{"formula": "Nd3GeTe2(010) surface", "sg": "Fddd", "xc": "r²SCAN", "adsorption energy of whole H2 in r2SCAN [eV]": -0.18}
{"formula": "SnC6P2H18Cl4", "sg": "P21/c", "xc": "r²SCAN", "bulk modulus [GPa]": 6}
{"formula": "ScIn2Te4", "sg": "R-3m", "xc": "rev-vdW-DF2", "density [g/cm³]": 5.45, "energy above competing phases [meV/atom]": 62, "states at Fermi level [per eV per atom]": 0.48}
{"formula": "Zn5Te4S", "sg": "Imm2", "xc": "r²SCAN+rVV10", "binding energy of a hydrogen-like donor [meV]": 19.1, "orbital radius of a hydrogen-like donor [Å]": 36.6, "static permittivity that screens a point charge": 10.3}
{"formula": "Lu2Mo4O15", "sg": "P21/c", "case": "point defect Cl_i", "xc": "r²SCAN, against HSE06's band edges", "defect's donor level, below the conduction-band bottom [eV]": 2.84, "defect's acceptor level, above the valence-band top [eV]": 1.93, "defect's deepest level, from the nearer band edge [eV]": 1.93}
{"formula": "SnGeNb2(PO4)6(01-12) surface", "sg": "R3", "xc": "r²SCAN", "remark": "may be polar", "surface energy [J/m²]": 1.03}
{"formula": "Sr3Ta6Si4O26", "sg": "P-62m", "xc": "HSE06", "theoretical band gap [eV]": 4.75}
{"formula": "Sr2AgAl7", "sg": "P4mm", "xc": "r²SCAN", "spin polarisation of the current, negative for the minority spin [%]": 0.00, "lowest plasma frequency of any direction [eV]": 1.35, "highest plasma frequency of any direction [eV]": 4.77, "resistivity times mean free path [10⁻¹⁶ Ω m²]": 25.5, "resistivity times mean free path, along the best axis [10⁻¹⁶ Ω m²]": 18.0, "resistivity times mean free path, along the worst axis [10⁻¹⁶ Ω m²]": 149.9}
{"formula": "InGa2N3(110) surface", "sg": "Cmc21", "case": "slab: large", "xc": "the study of adsorption in HSE06 (starting from r²SCAN's structures)", "adsorption energy of CO by HSE06 [eV]": -0.80}
{"formula": "DyIrAl", "sg": "Pnma", "xc": "r²SCAN", "formation energy [eV per atom]": -1.05}
{"formula": "Y6TeO12", "sg": "R-3", "case": "(0001) surface", "xc": "the study of adsorption in HSE06 (starting from r²SCAN's structures)", "adsorption energy of H by HSE06 [eV]": 0.32}
{"formula": "Si3TeS2", "sg": "P3m1", "xc": "HSE06", "theoretical band gap [eV]": 0.13}